[LDA] Hg₄CdSe₂Te₃(11-20) surface (space group R3m), 9.0 Å thick film: electron affinity = 4.30 eV
[PBEsol] Zn₂LaMg₂(100) surface (space group I4/mmm), 6.5 Å thick film: surface energy = 1.01 J/m²
[TM] Al₇Ga₇O₁₃F (space group R3): density of states within about 0.4 eV of the Fermi level = 0.101 states/eV per atom
[PBEsol] Cu₂GdGe₂(100) surface (space group I4/mmm), 8.1 Å thick film: work function = 4.15 eV